Within hybrid DFT (HSE06), Ga5AlN4As2 (Cm) is found to have a calculated band gap E_g of 0.00 eV. CsNaTeSe (P3m1) was studied in hybrid DFT (HSE06), where its CBM effective mass equals 0.38 m_e. orthorhombic Au6InSb (Pmm2, No. 25) (uniaxial strain ε = +3% along [100]) was studied in DFT (r2SCAN), where its lattice parameter a equals 5.103 angstrom, its unit-cell parameter b equals 5.923 angstrom, its cell parameter along the c axis equals 5.047 angstrom, its crystallographic density D_x equals 15.44 g/cc, its avg. NN distance r_NN equals 2.883 angstrom and its minimum first-shell distance around Sb equals 2.865 angstrom. Within DFT (r2SCAN), monoclinic In3Ga4SbAs6 (Cm, No. 8) (-2% biaxial strain parallel to (001)) is found to have an average volume per atom of 25.2 A^3/atom. orthorhombic CsMg3CdAs3 (Pmm2, No. 25) was studied in WC (remark: doubtful), where its CBM effective mass equals 0.14 m_e. Within BEEF-vdW, monoclinic La4CoBi2 (P21/m, No. 11) is found to have a formation energy from the elements of -0.59 eV atom⁻¹. tetragonal Li4ZrS4 (I-42m, No. 121) was studied in DFT (r2SCAN), where its calculated smallest direct gap equals 3.681 eV. Within DFT-PBEsol, orthorhombic ordered In0.875Al0.125P (Amm2, No. 38) (remark: without LO-TO splitting) is found to have an ω_max(Γ) of 400 cm^-1. tetragonal BaV2HfO6 (P4/mmm, No. 123) was studied in r2SCAN-L, where its mean density of states in a window of roughly ±0.2 eV centred on E_F equals 0.255 states/eV per atom, its DOS spin polarization near E_F equals 92.15 % and its largest atomic spin magnetic moment equals 1.686 μ_B. rhombohedral Cr2SnC (R3m, No. 160) was studied in PBEsol+SOC, where its net spin moment equals 0.61 Bohr magnetons per atom. tetragonal Pd6Si (P4/mmm, No. 123) (at 4 GPa) was studied in WC, where its mean density of states in a window of roughly ±0.2 eV centred on E_F equals 0.599 states/eV per atom. Within r2SCAN+rVV10, tetragonal Ru8Cu (I4/mmm, No. 139) is found to have a mean density of states in a window of roughly ±0.2 eV centred on E_F of 0.847 states/eV per atom.